Simulation summary

Compound, Symmetry, Theory, Remark, Calculated band gap [eV]
CoNi3, "P6_3/mmc, No. 194", HISS, -, 0.00
HfSeS4, P2/m, DD-RSH-CAM, -, 1.40
Tl4BaSb2, "C2/m, No. 12", r2SCAN meta-GGA, -, 0.00
RuRbCsCl4Br2, "I-4m2, No. 119", PBEsol+SOC, -, 0.00
Sn3Te4, "R-3m, No. 166", r2SCAN meta-GGA, -, 0.00
In8N7Sb, "P-4m2, No. 115", HISS+SOC, doubtful: the gap is so narrow that the bands may be crossed or inverted, 0.11
IrZr, "P4/mmm, No. 123", HSE06 hybrid DFT, -, 0.00
MnIr2In4, R-3m, HSE12s, not the ground state, 0.00